First-principles data

* ScCr2GeS6 (space group R3, #146): DFT-r2SCAN number of electrons in occupied 3d states per Sc atom 1.6, number of electrons in occupied 3d states per Cr atom 4.7, Cr 3d-band center vs. E_F (occupied states) -3.15 eV, number of electrons in occupied 4s states per Ge atom 1.6, Ge 4s-band center vs. E_F (occupied states) -8.22 eV, number of electrons in occupied 4p states per Ge atom 2.0
* Ag12Au3Ga (space group P4/mmm, #123): DFT-r2SCAN number of electrons in occupied 4d states per Ag atom 9.9, Ag 4d-band center vs. E_F (occupied states) -4.81 eV, number of electrons in occupied 5d states per Au atom 9.8, Au 5d-band center vs. E_F (occupied states) -4.31 eV, number of electrons in occupied 4s states per Ga atom 1.5, Ga 4s-band center vs. E_F (occupied states) -6.33 eV